{"formula": "hexagonal Al₃PdZr₂", "sg": "No. 194", "case": "(10-10)-oriented surface, 13.9 Å thin film", "xc": "r2SCAN", "D(E) averaged from about 0.2 eV below to about 0.2 eV above E_F [states/eV per atom]": 0.857}
{"formula": "Ba2CoN2", "case": "(001) film, about 13 Å thick (on the ordered crystal's own axes), with O for the outermost N", "xc": "r2SCAN", "D(E) averaged from about 0.2 eV below to about 0.2 eV above E_F [states/eV per atom]": 0.234, "spin polarization near the Fermi level [%]": -71.73, "largest on-site spin moment [Bohr magnetons]": 1.734}
{"formula": "orthorhombic NiCo₃", "sg": "No. 59", "case": "(1 0 0)-oriented surface, 4.0 Å thin film", "xc": "HSE06", "remark": "doubtful: the cells may be in different spin or electronic states, so their differences needn't come from the stated change", "D(E) averaged from about 0.2 eV below to about 0.2 eV above E_F [states/eV per atom]": 0.238, "spin polarization near the Fermi level [%]": -5.04, "largest on-site spin moment [Bohr magnetons]": 2.135}
{"formula": "AuSn", "case": "(110) surface slab, ~15 Å thick, outermost Sn replaced by Al", "xc": "HSE06", "D(E) averaged from about 0.2 eV below to about 0.2 eV above E_F [states/eV per atom]": 0.349}
{"formula": "tetragonal GaZn₂CaSi", "sg": "No. 119", "case": "(1 0 0)-oriented surface, 4.0 Å thin film", "xc": "r²SCAN+SOC", "remark": "doubtful", "D(E) averaged from about 0.2 eV below to about 0.2 eV above E_F [states/eV per atom]": 0.392}
{"formula": "tetragonal Cu₄PdMg₅", "sg": "No. 123", "xc": "PBEsol", "D(E) averaged from about 0.2 eV below to about 0.2 eV above E_F [states/eV per atom]": 0.342}
{"formula": "tetragonal ZnAgGd₂", "sg": "No. 123", "xc": "PBEsol", "D(E) averaged from about 0.2 eV below to about 0.2 eV above E_F [states/eV per atom]": 0.880, "average Fermi velocity [10⁵ m/s]": 2.773, "spin polarization near the Fermi level [%]": 4.10, "largest on-site spin moment [Bohr magnetons]": 7.129}
{"formula": "Sc2Al3Ge2", "case": "(100) film, about 10 Å thick (on the ordered crystal's own axes), with In for the outermost Al", "xc": "WC", "D(E) averaged from about 0.2 eV below to about 0.2 eV above E_F [states/eV per atom]": 0.487}
{"formula": "tetragonal TiHfN₂", "sg": "No. 141", "xc": "r2SCAN", "D(E) averaged from about 0.2 eV below to about 0.2 eV above E_F [states/eV per atom]": 0.373}
{"formula": "RhPt4Al5", "sg": "P4/m", "xc": "r²SCAN+SOC", "D(E) averaged from about 0.2 eV below to about 0.2 eV above E_F [states/eV per atom]": 0.333}
{"formula": "Y6Bi5Te", "sg": "C2/m", "case": "(010) surface, 6.6 Å film", "xc": "LDA", "D(E) averaged from about 0.2 eV below to about 0.2 eV above E_F [states/eV per atom]": 0.594}
{"formula": "tetragonal BiCa₂As", "sg": "No. 123", "case": "(1 1 0)-oriented surface, 5.0 Å thin film", "xc": "PBEsol", "remark": "doubtful", "D(E) averaged from about 0.2 eV below to about 0.2 eV above E_F [states/eV per atom]": 0.368}
{"formula": "trigonal WTiP₂", "sg": "No. 164", "case": "(11-20)-oriented surface, 11.2 Å thin film", "xc": "HSE06", "D(E) averaged from about 0.2 eV below to about 0.2 eV above E_F [states/eV per atom]": 0.437}
{"formula": "TaNb2Co9", "case": "(0001) film, about 12 Å thick (on the ordered crystal's own axes), with Pt for the outermost Co", "xc": "r2SCAN", "D(E) averaged from about 0.2 eV below to about 0.2 eV above E_F [states/eV per atom]": 0.366, "spin polarization near the Fermi level [%]": -58.33, "largest on-site spin moment [Bohr magnetons]": 0.863}
{"formula": "ScAgSn", "sg": "P63mc", "case": "(10-10) surface, 7.9 Å film", "xc": "TASK", "D(E) averaged from about 0.2 eV below to about 0.2 eV above E_F [states/eV per atom]": 0.350}
{"formula": "rhombohedral Pt₆Y₂P", "sg": "No. 166", "case": "(0001)-oriented surface, 17.0 Å thin film", "xc": "HSE06", "D(E) averaged from about 0.2 eV below to about 0.2 eV above E_F [states/eV per atom]": 0.257}
{"formula": "tetragonal CoTi₄", "sg": "No. 87", "case": "(1 0 0)-oriented surface, 3.5 Å thin film", "xc": "HISS", "D(E) averaged from about 0.2 eV below to about 0.2 eV above E_F [states/eV per atom]": 0.682}
{"formula": "Sc2NiCu6", "sg": "C2/m", "case": "(100) surface, 10.9 Å film", "xc": "HSE06", "D(E) averaged from about 0.2 eV below to about 0.2 eV above E_F [states/eV per atom]": 0.322}
{"formula": "Ru2CoCu", "sg": "P-6m2", "xc": "HSE06", "D(E) averaged from about 0.2 eV below to about 0.2 eV above E_F [states/eV per atom]": 0.597, "spin polarization near the Fermi level [%]": 11.74, "largest on-site spin moment [Bohr magnetons]": 2.258}
{"formula": "tetragonal InPdTiZr", "sg": "No. 99", "xc": "rev-vdW-DF2", "D(E) averaged from about 0.2 eV below to about 0.2 eV above E_F [states/eV per atom]": 1.034, "average Fermi velocity [10⁵ m/s]": 2.635}
{"formula": "tetragonal NiPd₂VGe₂", "sg": "No. 115", "xc": "optB88-vdW", "D(E) averaged from about 0.2 eV below to about 0.2 eV above E_F [states/eV per atom]": 0.790, "spin polarization near the Fermi level [%]": -24.49, "largest on-site spin moment [Bohr magnetons]": 1.607}
{"formula": "CuAu5Sn4", "sg": "I4", "xc": "HSE06", "D(E) averaged from about 0.2 eV below to about 0.2 eV above E_F [states/eV per atom]": 0.364}
{"formula": "tetragonal Ni₄YbAs₂", "sg": "No. 136", "case": "(0 0 1)-oriented surface, 5.5 Å thin film", "xc": "r2SCAN", "remark": "doubtful", "D(E) averaged from about 0.2 eV below to about 0.2 eV above E_F [states/eV per atom]": 1.260}
{"formula": "NbFe4Pt5", "sg": "P4/mmm", "xc": "r2SCAN", "D(E) averaged from about 0.2 eV below to about 0.2 eV above E_F [states/eV per atom]": 0.644, "spin polarization near the Fermi level [%]": -37.46, "largest on-site spin moment [Bohr magnetons]": 3.311}
{"formula": "hexagonal MoTiSi", "sg": "No. 189", "case": "(10-10)-oriented surface, 17.8 Å thin film", "xc": "PBEsol", "D(E) averaged from about 0.2 eV below to about 0.2 eV above E_F [states/eV per atom]": 0.822}
{"formula": "tetragonal PtLa₃Te₂", "sg": "No. 139", "case": "(1 0 0)-oriented surface, 4.5 Å thin film", "xc": "r2SCAN", "remark": "doubtful", "D(E) averaged from about 0.2 eV below to about 0.2 eV above E_F [states/eV per atom]": 1.265}
{"formula": "orthorhombic CoNbTa", "sg": "No. 69", "xc": "SOGGA", "D(E) averaged from about 0.2 eV below to about 0.2 eV above E_F [states/eV per atom]": 0.879}
{"formula": "rock-salt scandium monoselenide", "case": "(1 1 0)-oriented surface, 9.5 Å thin film", "xc": "HISS", "D(E) averaged from about 0.2 eV below to about 0.2 eV above E_F [states/eV per atom]": 0.457}
{"formula": "rhombohedral NiMnSe₃", "sg": "No. 148", "xc": "PBEsol", "D(E) averaged from about 0.2 eV below to about 0.2 eV above E_F [states/eV per atom]": 0.653, "spin polarization near the Fermi level [%]": -3.79, "largest on-site spin moment [Bohr magnetons]": 2.662}
{"formula": "monoclinic VK₂Br₆", "sg": "No. 12", "case": "(0 0 1)-oriented surface, 5.9 Å thin film", "xc": "PBEsol", "D(E) averaged from about 0.2 eV below to about 0.2 eV above E_F [states/eV per atom]": 0.721, "spin polarization near the Fermi level [%]": 100, "largest on-site spin moment [Bohr magnetons]": 1.053}
{"formula": "orthorhombic PdMgSr", "sg": "No. 62", "case": "(1 0 0)-oriented surface, 7.5 Å thin film", "xc": "mBEEF", "D(E) averaged from about 0.2 eV below to about 0.2 eV above E_F [states/eV per atom]": 0.419}
{"formula": "Pd₃Te₂", "case": "(010) surface slab, slab thickness of about 11 Å", "xc": "HSE06", "D(E) averaged from about 0.2 eV below to about 0.2 eV above E_F [states/eV per atom]": 0.466}